At the DFT (r2SCAN) level, a Ga atom (neighbours O at 1.90, 1.92, 1.95 and 2.02 Å; nearest metal Ga at 2.69 Å; 1.82 Å from the defect) with the most spin in its sphere at an O vacancy holding one H (charge 0; as H on metal; the missing O was bonded to 3 Ga; nearest metals Ga at 1.8 Å, Ga at 2.0 Å, Ga at 2.1 Å, Ga at 3.2 Å and Ga at 3.4 Å) in Ga2O3 (amorphous) (remark: not checked against measurements; a learned potential made the glass; this method's Ga and In couplings were 30 to 70% too small in two measured radicals; the isotropic part lacks core polarization; this form is never the stable one in HSE06) shows a ⁶⁹Ga isotropic HFC constant of 2056 MHz, a principal value of A(⁶⁹Ga) with the smallest magnitude of 1991 MHz, an intermediate-magnitude principal value of the ⁶⁹Ga hyperfine tensor of 1993 MHz and a principal ⁶⁹Ga hyperfine coupling constant of largest magnitude of 2184 MHz.
According to LAK on r²SCAN geometries, a Ga atom (neighbours O at 1.79, 1.85, 1.85 and 1.91 Å; nearest metal Ga at 3.13 Å; 4.39 Å from the defect) at an O vacancy (charge +1; the missing O was bonded to 1 In and 2 Ga; nearest metals Ga at 1.7 Å, In at 1.8 Å, Ga at 2.5 Å, Zn at 3.4 Å and In at 3.4 Å) in a-InGaZnO4 at a low density of 5.53 g/cm³ (remark: not checked against measurements; a learned potential made the glass; the isotropic part lacks core polarization; this form is never the stable one in HSE06) has a ⁶⁹Ga isotropic HFC constant of 52.7 MHz, a principal value of A(⁶⁹Ga) with the smallest magnitude of 49.6 MHz, an intermediate-magnitude principal value of the ⁶⁹Ga hyperfine tensor of 50.0 MHz and a principal ⁶⁹Ga hyperfine coupling constant of largest magnitude of 58.5 MHz.
At the LAK on r²SCAN geometries level, a Ga atom (neighbours O at 1.81, 1.83 and 1.86 Å; nearest metal Ga at 2.76 Å; 1.86 Å from the defect) at an O vacancy (charge +1; the missing O was bonded to 3 Ga; nearest metals Ga at 1.5 Å, Ga at 1.9 Å, Ga at 2.2 Å, Ga at 3.2 Å and Ga at 3.6 Å) in amorphous Ga-Zn mixed oxide with a molar Ga-to-Zn ratio of 5:1 (remark: not checked against measurements; a learned potential made the glass; the isotropic part lacks core polarization; this form is never the stable one in HSE06) shows a ⁶⁹Ga isotropic HFC constant of 927 MHz, a principal value of A(⁶⁹Ga) with the smallest magnitude of 867 MHz, an intermediate-magnitude principal value of the ⁶⁹Ga hyperfine tensor of 870 MHz and a principal ⁶⁹Ga hyperfine coupling constant of largest magnitude of 1046 MHz.